crystal & space group & system & method & remark & result \\
\hline
a-In–Ga–Zn–O with cation ratio In:Ga:Zn = 1:1:2 & - & O atom (bonded to 1 Ga and 3 Zn; 3.50 Å from the defect) at an O vacancy holding one H (charge +1; as H on metal; the missing O was bonded to 2 Ga and 1 Zn; nearest metals Ga at 1.7 Å, Zn at 2.1 Å, Ga at 2.4 Å, Zn at 3.5 Å and Zn at 3.6 Å) & HSE06 on r2SCAN geometries & such values missed their lab check; a learned potential made the glass & electric quadrupole coupling constant C_Q of the O-17 nucleus -3.59 MHz \\
SiGe (F-43m) with Cd on 3.12% of the Si sites (7.3×10²⁰ cm⁻³) & - & ordered alloy, periodic array of neutral dopants, at the undoped r2SCAN lattice, no spin-orbit coupling & HSE06 on r2SCAN geometries & not checked against measurements; its carriers are neither clearly free nor bound; the valence band edge is ill-defined & computed center of gravity of the minority-spin in-gap impurity band relative to the valence-band maximum 0.40 eV; computed offset from the valence band maximum to the lower edge of the minority-spin in-gap dopant band 0.23 eV; computed top of the spin-down (minority) in-gap impurity band, referenced to the valence band top 0.60 eV; band filling of the minority-spin impurity states in the gap 0.0 %; proportion of the impurity-induced minority-spin gap states residing on cadmium 13 %; percentage of the dopant-induced minority-spin band in the gap residing on the atoms next to cadmium 33 % \\
polar o-Hf0.25Zr0.75O2 with 3.12% of the cations replaced by Ti & - & no applied stress, one quasirandom Zr24Hf7TiO64 supercell, single-domain homogeneous reversal, Pbcm-mediated, O crossing from one side of the cation planes to the other & r2SCAN+rVV10 & - & average relative displacement of anions and cations on polarization reversal 0.699 Å; average effective charge carried by an anion during switching -2.03 e \\
clean monoclinic HfO2(001) surface & - & surface O atom (bonded to 2 Hf, and to Si of the adsorbate; 0.1 Å above the adsorbate-free surface's top heavy atom) beside reacted SiMe3(NHSiMe3) (split into C3H10NSi (on Hf) and C3H9Si (on O)), θ = 0.95 nm⁻² & r2SCAN+rVV10 & the surface is metastable, as it has a lower form; other products may be lower & min. O-Hf bond distance 2.08 Å; distance from O to its farthest bonded Hf neighbor 2.27 Å; O–Si bond length to the adsorbate 1.69 Å \\
zinc-blende aluminum monophosphide & - & B_P center, charge q = 0, 2S = 2, n_def = 1×10²⁰ cm⁻³ & r2SCAN + T-matrix and Boltzmann transport & this method missed its lab check; leaves out scattering by the defect's spin or reorientation; rough, as its electronic state depends on the k-points & ⟨τph-def⁻¹⟩ at 1 THz 0.56 ns⁻¹; ⟨τph-def⁻¹⟩ at 1.5 THz 4.1 ns⁻¹; ⟨τph-def⁻¹⟩ at 2 THz 24 ns⁻¹; ⟨τph-def⁻¹⟩ at 3 THz 110 ns⁻¹; ⟨τph-def⁻¹⟩ at 4 THz 64 ns⁻¹; ⟨τph-def⁻¹⟩ at 6 THz 43 ns⁻¹ \\
ZrSiO4 & I41/amd & P on Si's site next to a vacancy of Zr, charge -3, atom: P with 4 O at 1.50 to 1.58 Å, part of the defect & r2SCAN ΔSCF & such values missed their lab check, which had only other elements & P 2p BE shift referenced to the phosphorus-on-silicon defect with charge +1 -1.61 eV; P 2p BE shift due to initial-state effects, relative to the P-on-Si defect at q = +1 -1.61 eV; final-state contribution to the P 2p core-level shift relative to P on the Si site in charge state +1 0.00 eV \\
amorphous In-Ga-Zn oxide (In:Ga:Zn = 1:2:1) & - & Ga atom (neighbours O at 1.87, 1.88, 1.90 and 2.02 Å; nearest metal Zn at 2.83 Å; 1.85 Å from the defect) at an O vacancy with one H 3.7 Å away (charge 0; as H on metal; the missing O was bonded to 1 In and 2 Ga; the metals nearest to the vacant site are In at 1.7 Å, Ga at 1.8 Å, In at 2.7 Å, Ga at 2.8 Å and Ga at 3.2 Å) & HSE06 on r2SCAN geometries & a learned potential made the glass; it may ionize in a larger cell; this form is never the stable one in HSE06 & atomic s spin population ρs in the PAW sphere 0.046 electrons; p-orbital spin population in the atom's PAW sphere 0.043 electrons; d contribution to the atomic spin moment inside the PAW sphere 0.013 electrons \\
isolated Bi adatom at a close-packed step edge of Mo(110) & - & - & transition-state theory on r2SCAN+rVV10 & this method missed its lab check on barriers; the slab's magnetism may be an artefact & hopping rate per path for step descent at 25 °C 0.020 s⁻¹; hopping rate per path for step descent at 100 °C 12 s⁻¹; hopping rate per path for step descent at 250 °C 17000 s⁻¹; hopping rate per path for step descent at 400 °C 970000 s⁻¹ \\
bixbyite In2O3 & Ia-3 & N on O's site next to Ti on In's site, charge +1, spin 1/2, on the In site with 6 O at a mean 2.19 Å, about C1 symmetry, nucleus: O with 3 In at 2.12 to 2.25 Å and 1 Ti at 2.14 Å, 2.58 Å from the atom with the most spin & PBEsol on HSE06 geometries & this charge is never the stable one & ¹⁷O A_iso -25.0 MHz; A_dip(¹⁷O) (A∥ = A_iso + 2A_dip) -18.7 MHz; e²qQ/h for ¹⁷O -2.39 MHz; spin density integrated over the atom's Voronoi cell 0.117 electrons \\
wz-GaN:Zn,Si with 16.7% Zn and 16.7% Si as percentages of all cation sites & - & (0001) film, biaxial strain ε = +2%, one Ga32Zn8Si8N48 quasirandom cell, lowest-lying unconstrained +P to −P path found, 48 f.u. & r2SCAN+rVV10 & - & volume per cation site (TS) 23.01 Å^3; transition-state c/a ratio 1.605; computed E_gap (at the transition state) 1.7 eV \\
aqueous Zr–N bond cleavage by H2O2 (O–O bond intact) in the Zr(OH)3-NHZr(OH)3 cluster model of an oxidized zirconium nitride surface & - & 1 M etchant, 3 more waters treated explicitly, bond from the metal to the incoming group forms first & ωB97M-V/C-PCM//B3LYP-D4 & this method missed its lab check; in ωB97M-V/SMD it lies below a neighboring minimum, so is no barrier from that side; includes the metal's uptake of water; the metal may hold too few waters; forms with a further bridge, which can be much lower, were left out & Gibbs free energy of TS3 (H transfer) relative to the separated reactants at 25 °C -204.0 kJ mol⁻¹ \\
added Ir atom in a-ZrO2 & - & charge state q = +1, electron chemical potential at midgap, average over the cells' most stable sites & HSE06 on r2SCAN geometries & not checked against measurements; a learned potential made the glass & incorporation energy relative to an isolated Ir atom -4.31 eV \\
reaction Co(acac)3* → Co(acac)2* + acac* on Co/Si-terminated CoSi(100) precovered with 14.1 Si per nm² & - & 1.56 nm² cell, acac: acetylacetonate & rev-vdW-DF2 & - & cobalt-oxygen distance in the activated complex (bond being broken) 2.23 Å; absolute value of the transition-state imaginary frequency, frozen slab 85 cm-1; Bader charge on the adsorbate in the transition state (net) -1.33 e; change in forward activation energy on including zero-point energy -0.08 eV \\
α-quartz SiO2 & P3221 & As on Si's site next to Ga on Si's site, charge +1, spin 1/2, about C1 symmetry, nucleus: O with 2 Si at 1.59 to 1.63 Å, 2.55 Å from the atom with the most spin & HSE06 & HSE06, which gave the structure, may spread the hole too far & ¹⁷O A_iso -10.2 MHz; A_dip(¹⁷O) (A∥ = A_iso + 2A_dip) -10.8 MHz; e²qQ/h for ¹⁷O -4.95 MHz; asymmetry of the EFG tensor 0.29; spin density integrated over the atom's Voronoi cell 0.057 electrons; s contribution to the site's PAW-sphere spin magnetisation 0.002 electrons \\
amorphous phase of Sc2O3 & - & one He atom, lowest-energy site in one cell, centered 2.19 Å from the nearest atom of the pristine glass, shortest contact He–O 2.31 Å & r2SCAN on r2SCAN+rVV10 geometries & not checked against measurements; a learned potential made the glass & binding energy of the dissolved species in the host (free gas as zero, negative if bound) 0.68 eV \\
SiH2(NEt2)2 adsorbed on bare rutile SnO2(110) & - & coverage 0.58 per nm², reacted: its Si on 1 O, rearranged, and in the adsorbate 1 Si-H bond opened and 1 N-H bond formed & r2SCAN+rVV10 & not checked against measurements; electrons probably enter the slab's conduction band, so it's sensitive to the cell and method; depends on the slab's thickness; other products may be lower & reactive adsorption energy relative to the gas-phase molecule (negative = exothermic) -4.42 eV \\